Simulation summary

crystal, symmetry, method, single-crystal elastic constant C44 [GPa], VRH Poisson's ratio, longitudinal acoustic velocity (polycrystalline average) [km/s], transverse elastic wave velocity in the polycrystal [km/s], θD from the mean sound velocity [K]
CdBe3SeTe3, #160, SevenNet-l3i5 (machine-learned potential), 15.65, 0.324, 3.607, 1.842, 212.1